Computed values

amorphous InGaZnO4 of low density (5.24 g/cm³), In atom (bonded to 5 O; 2.53 Å from the defect) at an O vacancy holding one H (charge -1; as H on metal; the missing O was bonded to 2 In and 1 Ga; nearest metals In at 1.6 Å, In at 2.0 Å, In at 2.9 Å, In at 3.5 Å and Ga at 3.5 Å)
functional: r2SCAN
remark: not checked against measurements; a learned potential made the glass; metals trap two of the electrons, and in HSE06 such forms are almost never as stable as charge +1; without the cell's charged background, about 0.2 eV higher per unit of positive charge; with the core hole its sign may differ
In 1s binding energy shift in the initial-state approximation, relative to the In mean in the pristine film: -0.08 eV
In 1s binding energy shift without final-state effects, relative to the same atom in the absence of the defect: -0.01 eV